First-principles data

CoNi2Si4 (R-3m), in the unit cell of PtNi2Si4; SCAN+rVV10; density of states within about 0.2 eV of the Fermi energy: 0.395 states/eV per atom
Bi3Se4 (R-3m), -2% (0001) biaxial strain; rev-vdW-DF2; density of states within about 0.2 eV of the Fermi energy: 0.461 states/eV per atom; E(ε) − E(0): 4.542 meV/atom; average in-plane stress (tensile positive): -1.119 GPa
CoNiRu6 (Cmmm); PBEsol; density of states within about 0.2 eV of the Fermi energy: 1.618 states/eV per atom; spin polarization near E_F: -12.60 %; maximum site-projected spin moment: 1.747 μ_B
Cu5NiRh (Cm); PBEsol; density of states within about 0.2 eV of the Fermi energy: 0.676 states/eV per atom; spin polarization near E_F: -1.19 %; maximum site-projected spin moment: 0.189 μ_B
FePd8 (I4/mmm), on the lattice of FeAu8; PBEsol; density of states within about 0.2 eV of the Fermi energy: 1.152 states/eV per atom; spin polarization near E_F: -32.23 %; maximum site-projected spin moment: 3.408 μ_B
Hf3ZrN2Te2 (P3m1); MS-B86bl; density of states within about 0.2 eV of the Fermi energy: 0.429 states/eV per atom
ordered Ti0.5Hf0.5N (R-3m), under 6 GPa pressure; TM; density of states within about 0.2 eV of the Fermi energy: 0.383 states/eV per atom; average Fermi velocity: 6.661 10⁵ m/s
Cs2O6RbRh (Fm-3m), -1% (001) biaxial strain; r2SCAN-L (remark: doubtful: the average over energy may be far from the value at the Fermi level itself, and can even change the other way); density of states within about 0.2 eV of the Fermi energy: 1.379 states/eV per atom
Al2W3 (R-3m); r2SCAN; density of states within about 0.2 eV of the Fermi energy: 0.474 states/eV per atom
PtRu2W (Amm2), -2% (001) biaxial strain; PBEsol; density of states within about 0.2 eV of the Fermi energy: 0.747 states/eV per atom; E(ε) − E(0): 18.93 meV/atom; average in-plane stress (tensile positive): -10.94 GPa
MgLu2S3 (P-3m1); PBEsol+SOC; density of states within about 0.2 eV of the Fermi energy: 0.250 states/eV per atom
NiRe5 (P4/mmm), in the unit cell of Mn5Ni; LDA; density of states within about 0.2 eV of the Fermi energy: 0.696 states/eV per atom
Co4CuTi3 (R-3m); r2SCAN; density of states within about 0.2 eV of the Fermi energy: 0.729 states/eV per atom; G_VRH: 46.21 GPa; Hill-averaged Young's modulus: 128.8 GPa; single-crystal elastic constant C11: 309.1 GPa; single-crystal elastic constant C12: 167.0 GPa; single-crystal elastic constant C13: 134.6 GPa
NV2Zr (P4/nmm); HSE12s; density of states within about 0.2 eV of the Fermi energy: 0.664 states/eV per atom
MnPt5Sb (P4/mmm), in the unit cell of MnCu5Sb; HSE06; density of states within about 0.2 eV of the Fermi energy: 0.242 states/eV per atom; spin polarization near E_F: 28.82 %; maximum site-projected spin moment: 4.143 μ_B
Cd5S3SeTe (R3m); SOGGA11; density of states within about 0.2 eV of the Fermi energy: 0.104 states/eV per atom